Simulation summary

Task: estimate the PBE+D3(BJ) result for a nanosheet of Hf2 S1 Se1 Te2 in Pm (2 layers).
Answer: energy of cleavage 0.5 J m⁻²

Task: estimate the vdW-DF-cx result for a two-dimensional structure of alpha-SnO in P4/nmm, no. 129 (2 layers).
Answer: energy of cleavage 0.6 J m⁻²

Task: estimate the SevenNet-0+D3(BJ) (machine-learned potential) result for a two-dimensional structure of Sn$_{3}$Se$_{4}$S$_{2}$ in P$\bar{1}$, no. 2 (2 layers).
Answer: energy of cleavage 0.3 J m⁻²

Q: What does PET-OMAD-S+D3(BJ) (machine-learned potential) give for a sheet of 3R-MoSSe in R3m (4 layers)?
A: The energy of cleavage is 0.9 J m⁻².